Simulation summary

Formula & System & Method & Remark & Electronic part (gas phase) of the Gibbs activation barrier at 25 °C [kJ mol⁻¹] & ΔΔG‡_solv (continuum model, 25 °C) [kJ mol⁻¹] & Zero-point energy contribution to the Gibbs free energy of activation at 25 °C [kJ mol⁻¹] & Thermal enthalpy contribution to ΔG‡ at 25 °C [kJ mol⁻¹] & -TΔS term in the Gibbs free energy barrier at 25 °C [kJ mol⁻¹] \\
\hline
cleavage of the In–O bond by H2O2 (O–O bond retained) in water for the In(OH)F(H2O)-OIn(OH)2(H2O) cluster model of In2O3 & extra explicit waters: 3, etchant: 1 M, path: new group binds to the metal first & ωB97M-V/SMD//B3LYP-D4 & this method missed its lab check; the metal has fewer neighbors than in many solids, so may react far more easily than its film; the metal may hold too few waters; ωB97M-V's barriers on metals are below measured ones; forms with a further bridge, which can be much lower, were left out & 21.2 & 25.5 & -2.8 & -4.1 & 8.6 \\
the aqueous cleavage of the Si-O bond of Si(OH)3-OSi(NH2)3 (a cluster model of silicon oxynitride) by HF with H3O⁺ & 3 further explicit waters, etchant at 1 mol/L, its parts already together, associative path & ωB97M-V/SMD//B3LYP-D4 & this method missed its lab check & -79.0 & 100.5 & 7.2 & 0.2 & 0.9 \\
H3O⁺-promoted hydrolysis of the Ge–O bond of the SiGe oxide model cluster Ge(OH)3-OSiH3 in water & associative pathway, 2 additional explicit waters, etchant concentration 1 mol/L & ωB97M-V/SMD//B3LYP-D4 & this method missed its lab check; probably too high, as the hydronium must stay beside the bond & -66.2 & 58.2 & 6.7 & -3.3 & 60.2 \\
H3PO4-assisted hydrolysis of the Si–Ge bond in the SiGe cluster model SiH(OH)2-GeH3 in aqueous solution & associative pathway, 3 additional explicit waters, etchant concentration 1 mol/L & ωB97M-V/SMD//B3LYP-D4 & this method missed its lab check; ωB97M-V's barriers for Ge and SiGe are far above those from measured etch rates & 2.6 & 24.7 & 3.7 & -3.1 & 59.4 \\
the aqueous cleavage of the Si-Cl bond of Si(SiH3)3-Cl (a cluster model of silicon after a halogen's etch) by acid hydrolysis with H3O⁺ & no further explicit waters, etchant at 1 mol/L, direct path with no adduct & ωB97M-V/SMD//B3LYP-D4 & this method missed its lab check; with so few waters the barrier may be far off & 11.7 & 153.8 & -10.5 & -0.8 & 35.7 \\
aqueous oxidation of the Si-H bond of SiH-H on an edge of a ten-atom cage cut from silicon and capped with H, as on a (100) face (a cluster model of silicon) by ClO⁻ & microsolvated by 3 additional H2O, c(etchant) = 1 mol/L, oxidation in multiple steps & ωB97M-V/SMD//B3LYP-D4 & this method missed its lab check; only the oxidant's O transfer was searched, and its Cl transfer may be much faster & -42.3 & 74.7 & 4.6 & -0.1 & 57.6 \\
aqueous oxidation of the Si-H bond of SiF3-H by peracetic acid with HF & stepwise oxidation by 1 molar preassociated etchant with 3 added explicit waters & ωB97M-V/SMD//B3LYP-D4 & this method missed its lab check & 113.8 & -38.9 & -4.5 & -3.3 & 7.7 \\
wet chemical oxidation of the Ge-Si bond in SiGe (cluster model Ge(SiH3)2(OH)-SiH3) by aqueous H2SO5 & one-step oxidation by 1 molar preassociated etchant with 3 added explicit waters & ωB97M-V/SMD//B3LYP-D4 & this method missed its lab check; ωB97M-V's barriers for Ge and SiGe are far above those from measured etch rates & 26.7 & -6.8 & 2.1 & -0.2 & 55.5 \\
the aqueous oxidation of the Si-Ge bond of Si(GeH3)(OH)2-GeH3 (a cluster model of SiGe) by HO2⁻ & 4 further explicit waters, etchant at 1 mol/L, multistep oxidation & ωB97M-V/SMD//B3LYP-D4 & this method missed its lab check; ωB97M-V's barriers for Ge and SiGe are far above those from measured etch rates & 34.4 & -0.7 & -3.5 & -2.5 & 7.4 \\
aqueous TiF3-OTi(OH)3 + F⁻ reaction (Ti–O cleavage, TiO2 cluster model) & extra explicit waters: 3, etchant: 1 M, path: new group binds to the metal first & ωB97M-V/SMD//B3LYP-D4 & this method missed its lab check; the metal has fewer neighbors than in many solids, so may react far more easily than its film; the metal may hold too few waters; ωB97M-V's barriers on metals are below measured ones; forms with a further bridge, which can be much lower, were left out & 74.5 & -12.4 & -5.6 & -6.6 & 10.6 \\